DFT results

Q: What does GGA-PBEsol give for In3GaN2SbP in Cm?
A: The formation energy is 0.1 eV per atom.

Q: What does LDA+SOC give for ordered FrRb$_{3}$Te$_{1.5}$Se$_{0.5}$ in Fmm2, no. 42 (remark: doubtful: it includes the strain energy of another functional's geometry)?
A: The formation energy is -1.0 eV per atom.

Q: What does rev-vdW-DF2 give for Ba2BiSbO6 in R-3 (remark: doubtful: it includes the strain energy of another functional's geometry)?
A: The formation energy is -2.3 eV per atom.

Q: What does LDA give for SrMgSe$_{2}$ in R3m, no. 160?
A: The formation energy is -1.7 eV per atom.